crystal & system & method & remark & log10 of the zero-point-energy-corrected forward reaction frequency in Hz (s⁻¹) at 125 °C & log10 of the zero-point-energy-corrected forward reaction frequency in Hz (s⁻¹) at 400 °C & log10 k$_r$ (s⁻¹, ZPE-corrected, T = 125 °C) & log10 k$_r$ (s⁻¹, ZPE-corrected, T = 400 °C) \\
\hline
normal Si-O bond in the near-interface region of SiO$_2$ on the polar faces of 4H-SiC (interface model 3) & 0.2 Å into the amorphous SiO2 from interface 1, the Si face, (0001), of 4H-SiC against SiO2, total charge 0, reaction: Si-O + H2O → Si-OH + H-O & HSE06 + transition-state theory with a kT/h prefactor & one path at one site in one model; a route with other bond changes is lower; an end point may not be fully relaxed; HSE06 and r2SCAN have different tops; r2SCAN's zero-point terms may not suit the hybrids; not checked against measurements & -4.6 & 2.8 & -7.8 & 0.9 \\
V_O defect in the interface region of SiO$_2$ on Si(001) & 0.1 Å into the Si from interface 1, total charge 0, reaction: Si-Si + HF → Si-F + H-Si & r2SCAN + transition-state theory with a kT/h prefactor & one path at one site in one model; not checked against measurements & -3.2 & 3.6 & -11.0 & -1.0 \\